Calculated properties

* monoclinic Fe₃TiHfSb₂ (Cm, no. 8), R3m ordering: HLE16 calculated E_gap 0.48 eV
* monoclinic VIn₂F₆ (C2/m, no. 12): PET-OMat-S (machine-learned potential) average volume per atom 18.9 Å³/atom
* K2HfPoO6 (Fm-3m): SCAN (remark: doubtful) directional harmonic mean hole mass ⟨1/m_h*⟩⁻¹ 1.422 m₀
* Mg4Se3S (P-43m): HSE06 calculated direct gap E_g,dir 3.744 eV
* monoclinic WSTe (P2/m, no. 10), keeping the TiSTe lattice: LDA D(E) averaged from about 0.2 eV below to about 0.2 eV above E_F 0.488 states/eV per atom
* MgSc2N (P63/mmc), +3% biaxial strain in the (0001) plane: r2SCAN a-axis length 3.335 Å, lattice parameter c 15.61 Å, density ρ 2.833 g/cm3, avg. NN distance r_NN 2.529 Å, shortest bond length from Mg to its first coordination sphere 3.327 Å, d_max from Mg to its first coordination shell 3.335 Å
* tetragonal CdZnRu₄Y₆ (P4/mmm, no. 123), under uniaxial strain of -1.5% in the [001] direction: PET-MAD-S 1.6 (machine-learned potential) average volume per atom 20.9 Å³/atom
* cubic Co₆NbTi (Fm3̄m, no. 225): TPSS formation enthalpy -0.19 eV per atom
* tetragonal Ag₅Nb (P4/mmm, no. 123): r2SCAN formation enthalpy 0.11 eV per atom
* orthorhombic Zn₃Mg₂S₅ (Imm2, no. 44), under uniaxial strain of -0.5% in the [010] direction: MACE-MPA-0 (machine-learned potential) average volume per atom 21.3 Å³/atom
* Ag2CuAl6 (Immm): PBEsol K_0 96 GPa
* monoclinic GaPt₂S₃ (Cm, no. 8): HSE06 D(E) averaged from about 0.4 eV below to about 0.4 eV above E_F 0.191 states/eV per atom
* AuSn (R-3m): PBEsol formation enthalpy -0.15 eV per atom; vs lab value: AuSn (nickel arsenide structure, P63/mmc): formation enthalpy = -31 kJ/mol
* tetragonal CdNa₂SiSe₄ (I4̄2m, no. 121): DD-r2SCANH calculated direct gap E_g,dir 3.180 eV, median optical excitation energy 7.381 eV
* orthorhombic lead carbonate (PbCO₃) (Pmmn, no. 59), under 4 GPa pressure: revTPSS (remark: doubtful) directional harmonic mean hole mass ⟨1/m_h*⟩⁻¹ 2.414 m₀
* V3Zn (Pm-3m): AM05 average volume per atom 13.0 Å³/atom